At the DFT (r2SCAN) level, an In atom (bonded to 6 O at 2.05 to 2.32 Å) in amorphous mixed oxide of indium, gallium and zinc in the atomic proportions 10:1:1 (defect-free, melt-quenched sample 1) (remark: such values missed their lab check, which had only other elements; a learned potential made the glass) shows a quadrupole coupling constant C_Q of ¹¹⁵In of -182 MHz and an asymmetry parameter η of the electric field gradient tensor of 0.86.

According to LAK on r²SCAN geometries, an In atom (bonded to 5 O; to 6 O without the defect; 2.42 Å from the defect) at an O vacancy (charge 0; the missing O was bonded to 3 In and 1 Zn; nearest metals In at 1.7 Å, In at 2.1 Å, Zn at 2.3 Å, In at 2.4 Å and Zn at 3.3 Å) in amorphous mixed oxide of indium, gallium and zinc in the atomic proportions 4:1:1 (remark: such values missed their lab check, which had only other elements; a learned potential made the glass; it may ionize in a larger cell) has a quadrupole coupling constant C_Q of ¹¹⁵In of -102 MHz.